Computed values

| Formula | Space group | Case | Functional | Remark | Result |
|---|---|---|---|---|---|
| BaNb2O4 | Pbcm | holes | HSE06 with spin–orbit coupling | - | thermoelectric power at 300 K and a carrier density of 1e+18 cm⁻³ 423 μV/K; thermoelectric power at 300 K and a carrier density of 1e+19 cm⁻³ 232 μV/K; thermoelectric power at 300 K and a carrier density of 1e+20 cm⁻³ 81 μV/K; thermoelectric power at 300 K and a carrier density of 1e+21 cm⁻³ 22 μV/K |
| Sr₅Mo₂N₇ | #2 | mobile holes (h⁺) | HSE06 with spin–orbit coupling | The holes are so heavy that they may hop rather than move in bands, which the calculation assumes | thermoelectric power at 300 K and a carrier density of 1e+18 cm⁻³ 670 μV/K; thermoelectric power at 300 K and a carrier density of 1e+19 cm⁻³ 472 μV/K; thermoelectric power at 300 K and a carrier density of 1e+20 cm⁻³ 273 μV/K; thermoelectric power at 300 K and a carrier density of 1e+21 cm⁻³ 66 μV/K |
| SrCaZnSbP | Cmc21 | electrons | r²SCAN with spin–orbit coupling | The undoped crystal's own electrons and holes change the coefficient by 10 μV/K or more up to 10¹⁹ per cm³ at 600 K and up to 10¹⁹ at 900 K, and the second set's often at heavier doping and lower temperature too. Those values, of which some even have their sign reversed, hang on the gap, and on giving electrons and holes the same relaxation time. r2SCAN usually makes a gap too narrow. HSE06 gives these bands a gap of 0.61 eV | thermoelectric power at 300 K and a carrier density of 1e+18 cm⁻³ -493 μV/K; thermoelectric power at 300 K and a carrier density of 1e+19 cm⁻³ -299 μV/K; thermoelectric power at 300 K and a carrier density of 1e+20 cm⁻³ -120 μV/K; thermoelectric power at 300 K and a carrier density of 1e+21 cm⁻³ -17 μV/K |
| CaMg₂(SO₄)₃ | #176 | negative charge carriers (e⁻) | r²SCAN with spin–orbit coupling | - | thermoelectric power at 300 K and a carrier density of 1e+18 cm⁻³ -444 μV/K; thermoelectric power at 300 K and a carrier density of 1e+19 cm⁻³ -250 μV/K; thermoelectric power at 300 K and a carrier density of 1e+20 cm⁻³ -90 μV/K; thermoelectric power at 300 K and a carrier density of 1e+21 cm⁻³ -19 μV/K |
| ordered Mg₀.₅Zn₀.₅Se | #115 | mobile holes (h⁺) | r²SCAN with spin–orbit coupling | - | thermoelectric power at 300 K and a carrier density of 1e+18 cm⁻³ 550 μV/K; thermoelectric power at 300 K and a carrier density of 1e+19 cm⁻³ 354 μV/K; thermoelectric power at 300 K and a carrier density of 1e+20 cm⁻³ 172 μV/K; thermoelectric power at 300 K and a carrier density of 1e+21 cm⁻³ 59 μV/K |
| TlBF4 | Pnma | electrons | HSE06 with spin–orbit coupling | - | thermoelectric power at 300 K and a carrier density of 1e+18 cm⁻³ -542 μV/K; thermoelectric power at 300 K and a carrier density of 1e+19 cm⁻³ -346 μV/K; thermoelectric power at 300 K and a carrier density of 1e+20 cm⁻³ -163 μV/K; thermoelectric power at 300 K and a carrier density of 1e+21 cm⁻³ -57 μV/K |
| Cu₂MgSnTe₄ | #121 | mobile holes (h⁺) | HSE06 with spin–orbit coupling | - | thermoelectric power at 300 K and a carrier density of 1e+18 cm⁻³ 448 μV/K; thermoelectric power at 300 K and a carrier density of 1e+19 cm⁻³ 254 μV/K; thermoelectric power at 300 K and a carrier density of 1e+20 cm⁻³ 94 μV/K; thermoelectric power at 300 K and a carrier density of 1e+21 cm⁻³ 28 μV/K |
| ordered Mg₀.₂₅Cd₀.₇₅O | #65 | mobile holes (h⁺) | r²SCAN with spin–orbit coupling | The undoped crystal's own electrons and holes change the coefficient by 10 μV/K or more up to 10¹⁸ per cm³ at 600 K and up to 10¹⁹ at 900 K, and the second set's often at heavier doping and lower temperature too. Those values, of which some even have their sign reversed, hang on the gap, and on giving electrons and holes the same relaxation time. r2SCAN usually makes a gap too narrow. HSE06 gives these bands a gap of 1.33 eV | thermoelectric power at 300 K and a carrier density of 1e+18 cm⁻³ 670 μV/K; thermoelectric power at 300 K and a carrier density of 1e+19 cm⁻³ 473 μV/K; thermoelectric power at 300 K and a carrier density of 1e+20 cm⁻³ 286 μV/K; thermoelectric power at 300 K and a carrier density of 1e+21 cm⁻³ 131 μV/K |
| 4H-SiC | - | negative charge carriers (e⁻) | r²SCAN with spin–orbit coupling | - | thermoelectric power at 300 K and a carrier density of 1e+18 cm⁻³ -459 μV/K; thermoelectric power at 300 K and a carrier density of 1e+19 cm⁻³ -266 μV/K; thermoelectric power at 300 K and a carrier density of 1e+20 cm⁻³ -107 μV/K; thermoelectric power at 300 K and a carrier density of 1e+21 cm⁻³ -43 μV/K |
| CsCl-type TiFe | - | mobile holes (h⁺) | r²SCAN with spin–orbit coupling | The undoped crystal's own electrons and holes change the coefficient by 10 μV/K or more up to 10²¹ per cm³ at 300 K, up to 10²¹ at 600 K and up to 10²¹ at 900 K, and the second set's often at heavier doping and lower temperature too. Those values hang on the overlap, and on giving electrons and holes the same relaxation time. HSE06 gives these bands no gap | thermoelectric power at 300 K and a carrier density of 1e+18 cm⁻³ 4 μV/K; thermoelectric power at 300 K and a carrier density of 1e+19 cm⁻³ 4 μV/K; thermoelectric power at 300 K and a carrier density of 1e+20 cm⁻³ 4 μV/K; thermoelectric power at 300 K and a carrier density of 1e+21 cm⁻³ 5 μV/K |
| Pb₃GeO₅ | #4 | negative charge carriers (e⁻) | HSE06 with spin–orbit coupling | - | thermoelectric power at 300 K and a carrier density of 1e+18 cm⁻³ -484 μV/K; thermoelectric power at 300 K and a carrier density of 1e+19 cm⁻³ -288 μV/K; thermoelectric power at 300 K and a carrier density of 1e+20 cm⁻³ -113 μV/K; thermoelectric power at 300 K and a carrier density of 1e+21 cm⁻³ -34 μV/K |
| HgZnSe2 | Pmn21 | electrons | r²SCAN with spin–orbit coupling | The undoped crystal's own electrons and holes change the coefficient by 10 μV/K or more up to 10¹⁸ per cm³ at 600 K and up to 10¹⁸ at 900 K, and the second set's often at heavier doping and lower temperature too. Those values hang on the gap, and on giving electrons and holes the same relaxation time. r2SCAN usually makes a gap too narrow. HSE06 gives these bands a gap of 0.81 eV | thermoelectric power at 300 K and a carrier density of 1e+18 cm⁻³ -146 μV/K; thermoelectric power at 300 K and a carrier density of 1e+19 cm⁻³ -48 μV/K |